Simulation summary

DFT-r2SCAN run on PtMg2Si2 [P4/mbm] finished: average partial charge on magnesium by Bader partitioning = 1.62 e, average partial charge on platinum by Bader partitioning = -1.98 e, average partial charge on silicon by Bader partitioning = -0.63 e
r²SCAN+U run on SrLaMnTiO6 [P2/c] finished: average partial charge on strontium by Bader partitioning = 1.62 e, average partial charge on lanthanum by Bader partitioning = 2.16 e, average partial charge on manganese by Bader partitioning = 1.80 e, average partial charge on titanium by Bader partitioning = 2.37 e, average partial charge on oxygen by Bader partitioning = -1.32 e